First-principles data

Q: What does DFT (r2SCAN) give for B in an interstice of the coincidence-type interphase boundary between (110)-oriented tetragonal WSi2 and (0001)-oriented, Ta-terminated WC-type TaN (one solute atom per 0.71 nm², matched at 4:9 surface cells, rotated by 0.2°, TaN strained by 3.1% and 2.3%) (remark: not checked against measurements; an idealized interface, with no sites tried inside the TaN; the host has moments that may be an artifact; the conductor would break within itself first)?
A: The EFS^seg, bulk WSi2 interstitial site to WSi2 fracture surface (negative if bound) is -2.47 eV.